Computed values

## Ti4NbN5 (C2/m, No. 12), uniaxial strain ε = -1% along [100]
PET-OMAD-S (machine-learned potential) results
volume per atom: 9.5 Å³/atom

## GeSi2 (P3m1, No. 156), uniaxial strain ε = -3% along [0001]
DFT-PBEsol results
mean transverse normal strain: 0.571 %

## Ti2Ni2Cu2Al9 (P3m1, No. 156), +2.25% shear, axes [0001] and [11-20]
EAM (force field) results
strain energy: 0.244 meV/atom
tangential stress: 0.211 GPa

## MoTi2N3 (P-3m1), on the lattice of HfTi2N3
DFT (LDA) results
density of electronic states g(E) within roughly 0.2 eV on either side of the Fermi level: 0.597 states/eV per atom

## LiMnSeTe (Cm, No. 8), uniaxial strain ε = -3% along [100]
DFT-PBEsol results
cell length a: 7.531 Å
b lattice parameter: 3.334 Å
c-axis lattice parameter: 8.168 Å
density ρ: 4.665 g/cc
mean nearest-neighbour (NN) spacing: 2.500 Å
shortest center-to-vertex distance in the Se coordination polyhedron: 2.430 Å

## WS2, sheet
DFT-PBE results
remark: doubtful: it includes the strain energy of another functional's geometry
E_form: -0.66 eV atom⁻¹

## TiTa3Co8 (P3m1, No. 156)
MACE-MPA-0 (machine-learned potential) results
remark: without LO-TO splitting
highest phonon wavenumber at q = 0 (without LO–TO splitting): 327 1/cm

## ZrCl4 (P2/c, No. 13), uniaxial strain ε = -2.4% along [100]
PBE+D3(BJ) results
lowest zone-center optical phonon frequency (negative if imaginary): 49.57 1/cm
one-third of the trace of the high-frequency dielectric tensor: 3.401
zero-frequency electronic refractive index (directional average): 1.844

## SiGe (Pmna, No. 53), +1.5% shear, axes [100] and [010]
DFT-PBEsol results
calculated E_g (direct): 0.474 eV

## SnSi3C2Ge2 (P3m1, No. 156)
DFT-PBEsol results
density of electronic states g(E) within roughly 0.2 eV on either side of the Fermi level: 0.133 states/eV per atom

## VCuI2F (C2/m, No. 12), P = 6 GPa
HSE03 results
remark: doubtful: differences from other cells or methods may come from unequal k-meshes, smearings or other settings
maximum local spin moment: 2.020 μB

## In4AsP3 (Cc)
PET-OMAD-S (machine-learned potential) results
volume per atom: 26.1 Å³/atom